DFT results

amorphous Al47Mg33Si20 oxide / r2SCAN (remark: a learned potential made the glass) / formation energy: -3.021 eV/atom
In₂O₃-Al₂O₃-HfO₂ glass (23 mol% HfO₂ and 11.5 mol% Al₂O₃, balance In₂O₃) / r2SCAN (remark: a learned potential made the glass) / static dielectric constant: 15.0
amorphous Si44Te56 / r2SCAN with HSE06's shift (remark: a learned potential made the glass; this method failed a lab check: Tauc gap, between like materials) / theoretical Tauc gap: 1.21 eV
amorphous Ge24In19Te51S6 / r2SCAN (remark: a learned potential made the glass) / static dielectric constant: 27.0
La₂O₃/Nb₂O₅-doped TiO₂ glass (17.3 mol% La₂O₃ and 6.2 mol% Nb₂O₅) / r2SCAN (remark: a learned potential made the glass) / static dielectric constant: 25.7
Se₇₄Ge₁₆Sn₁₀ glass / r2SCAN+rVV10 (remark: a learned potential made the glass) / density: 4.384 g/cm³ / Young's modulus: 14.7 GPa / mean coordination: 2.52 / mean bond length: 2.435 Å / formation energy: -0.174 eV/atom
S₅₉Ge₂₉Si₁₂ glass / r2SCAN+rVV10 (remark: a learned potential made the glass) / density: 2.856 g/cm³ / Young's modulus: 21.4 GPa / mean coordination: 2.76 / mean bond length: 2.267 Å / formation energy: -0.362 eV/atom
Hf₀.₆₅Ba₀.₃₅O₀.₉₉N₀.₄₄ glass / r2SCAN (remark: a learned potential made the glass) / static dielectric constant: 17.8
Sn₀.₆₄Zn₀.₃₆O₁.₆₄ glass / r2SCAN+rVV10 (remark: a learned potential made the glass) / density: 6.343 g/cm³ / Young's modulus: 117 GPa / mean coordination of the cations: 5.35 / mean bond length: 2.046 Å / formation energy: -1.71 eV/atom
Si₀.₇₅Mg₀.₂₅O₀.₇₇N₀.₆₅ glass / r2SCAN (remark: a learned potential made the glass) / static dielectric constant: 7.89
amorphous Si76Y24 oxynitride with 54% N / r2SCAN with HSE06's shift (remark: a learned potential made the glass) / theoretical Tauc gap: 4.63 eV / refractive index at 633 nm: 1.932
amorphous B60H20Si20 at 1.892 g/cm³ / r2SCAN (remark: a learned potential made the glass) / static dielectric constant: 11.7
Al₂O₃-HfO₂-MgO glass (29.8 mol% MgO and 24.2 mol% Al₂O₃, balance HfO₂) / r2SCAN (remark: a learned potential made the glass) / static dielectric constant: 13.4
In₀.₈₉W₀.₁₁O₁.₆₆₅ glass / r2SCAN (remark: a learned potential made the glass) / static dielectric constant: 16.6
HfO₂-ZrO₂-TeO₂ glass (34 mol% ZrO₂ and 17 mol% TeO₂, balance HfO₂) / r2SCAN+rVV10 (remark: a learned potential made the glass) / density: 7.303 g/cm³ / Young's modulus: 121 GPa / mean coordination of the cations: 6.01 / mean bond length: 2.101 Å / formation energy: -3.24 eV/atom
amorphous Sn80In20 oxide / r2SCAN+rVV10 (remark: a learned potential made the glass) / density: 6.541 g/cm³ / Young's modulus: 115 GPa / mean coordination of the cations: 5.86 / mean bond length: 2.085 Å / formation energy: -1.73 eV/atom
Al₂O₃-doped ZnO glass (14.9 mol% Al₂O₃) / r2SCAN (remark: a learned potential made the glass) / static dielectric constant: 11.5
Se₅₀As₂₂Sn₁₅Ge₁₃ glass / r2SCAN with HSE06's shift (remark: a learned potential made the glass; this method failed a lab check: Tauc gap, between like materials) / theoretical Tauc gap: 1.09 eV
Se₈₁Ge₉As₅Sb₅ glass / r2SCAN+rVV10 (remark: a learned potential made the glass) / density: 4.364 g/cm³ / Young's modulus: 14.0 GPa / mean coordination: 2.29 / mean bond length: 2.413 Å / formation energy: -0.0406 eV/atom
SiO₂-MgO-La₂O₃-Al₂O₃ glass (27.1 mol% MgO, 11.8 mol% La₂O₃ and 5.9 mol% Al₂O₃, balance SiO₂) / HSE06 (remark: a learned potential made the glass) / theoretical gap with tail states: 5.54 eV
SiO₂-Al₂O₃-TiO₂ glass (25 mol% Al₂O₃ and 18.7 mol% TiO₂, balance SiO₂) / r2SCAN+rVV10 (remark: a learned potential made the glass) / density: 2.677 g/cm³ / Young's modulus: 81.8 GPa / mean coordination of the cations: 4.25 / mean bond length: 1.735 Å / formation energy: -3.07 eV/atom
amorphous Si38Ba35B27 oxide / r2SCAN (remark: a learned potential made the glass) / static dielectric constant: 8.94
Se₉₁As₉ glass / r2SCAN+rVV10 (remark: a learned potential made the glass) / density: 4.245 g/cm³ / Young's modulus: 12.3 GPa / mean coordination: 2.10 / mean bond length: 2.375 Å / formation energy: 0.0618 eV/atom
Se₈₆As₁₄ glass / r2SCAN with HSE06's shift (remark: a learned potential made the glass; this method failed a lab check: Tauc gap, between like materials) / theoretical Tauc gap: 1.48 eV
Al₂O₃-La₂O₃-SiO₂ glass (32.7 mol% La₂O₃ and 23 mol% SiO₂, balance Al₂O₃) / a learned potential / density: 4.308 g/cm³ / number density: 71.10 atoms/nm³ / mean coordination of the cations: 5.239
In₂O₃-MgO glass (36.1 mol% MgO, balance In₂O₃) / r2SCAN (remark: a learned potential made the glass) / static dielectric constant: 14.7
HfO₂-La₂O₃-SiO₂ glass (19.7 mol% SiO₂ and 15.6 mol% La₂O₃, balance HfO₂) / r2SCAN (remark: a learned potential made the glass) / static dielectric constant: 17.3
Ta₂O₅-Ga₂O₃-BaO glass (24.6 mol% BaO and 16.7 mol% Ga₂O₃, balance Ta₂O₅) / r2SCAN+rVV10 (remark: a learned potential made the glass) / density: 7.123 g/cm³ / Young's modulus: 84.2 GPa / mean coordination of the cations: 5.89 / mean bond length: 2.127 Å / formation energy: -2.93 eV/atom
amorphous Si21In5Te52Se22 / r2SCAN+rVV10 (remark: a learned potential made the glass) / density: 4.513 g/cm³ / Young's modulus: 14.9 GPa / mean coordination: 2.59 / mean bond length: 2.551 Å / formation energy: -0.130 eV/atom
In₀.₆Sn₀.₃Zn₀.₁O₁.₆ glass / r2SCAN (remark: a learned potential made the glass) / static dielectric constant: 16.7
In₂O₃-Ga₂O₃-SiO₂ glass (36.1 mol% SiO₂ and 22.1 mol% Ga₂O₃, balance In₂O₃) / r2SCAN with HSE06's shift (remark: a learned potential made the glass) / refractive index at 633 nm: 1.897
Te₅₀Sb₂₇Ge₁₇Se₆ glass / r2SCAN with HSE06's shift (remark: a learned potential made the glass; this method failed a lab check: Tauc gap, between like materials) / theoretical Tauc gap: 0.693 eV